First-principles data

According to MEAM (force field), the (110) surface of L10 NiCu [P4/mmm] (14.0 Å film) has a surface energy per unit area of 1.57 J/m2.

According to optB86b-vdW, the (1 1 0) surface of zinc-blende gallium mononitride (6.4 Å thin film) (remark: doubtful: it includes the strain energy of another functional's geometry) has a surface energy per unit area of 2.07 J/m2.

At the SevenNet-l3i5+D3(BJ) (machine-learned potential) level, the (1 0 0) surface of Cs₂CuNbSe₄ [#70] (5.7 Å thin film) shows a surface energy per unit area of 0.76 J/m2.

According to DFT (PBEsol), the (1 0 0) surface of BaScO₂I [#63] (9.1 Å thin film) has a surface energy per unit area of 1.15 J/m2.

According to PET-OMat-S (machine-learned potential), the (0 0 1) surface of CaC2-type lanthanum carbide (6.5 Å thin film) has a surface energy per unit area of 0.89 J/m2.

At the DFT-LDA level, the (1 1 0) surface of AlFe₂Si [#225] (7.9 Å thin film) (remark: doubtful: it includes the strain energy of another functional's geometry) shows a surface energy per unit area of 2.68 J/m2.

According to DFT (PBE), the (0 1 0) surface of ordered Zr₀.₅Ti₀.₅C [#59] (6.8 Å thin film) (remark: doubtful: it includes the strain energy of another functional's geometry) has a surface energy per unit area of 1.49 J/m2.

According to revPBE, the (11-20) surface of ordered Mg₀.₅Zn₀.₅O [#156] (4.9 Å thin film) (remark: doubtful: it includes the strain energy of another functional's geometry) has a surface energy per unit area of 1.21 J/m2.

At the DFT (PBEsol) level, the (11-20) surface of InAl₂N₂As [#156] (3.5 Å thin film) shows a surface energy per unit area of 0.59 J/m2.

At the PET-OMat-S (machine-learned potential) level, the (1 0 0) surface of PtPdSi₂ [#31] (5.3 Å thin film) shows a surface energy per unit area of 1.29 J/m2.

According to rSCAN, the (11-20) surface of PdAu [#166] (5.6 Å thin film) (remark: doubtful: it includes the strain energy of another functional's geometry) has a surface energy per unit area of 1.43 J/m2.

As measured, In (I4/mmm) has a mean surface energy of 0.63 J/m² (generally measured just below the melting point). At the DFT (PBEsol) level, the (1 0 0) surface of body-centered tetragonal indium metal (16.8 Å thin film) shows a surface energy per unit area of 0.48 J/m2.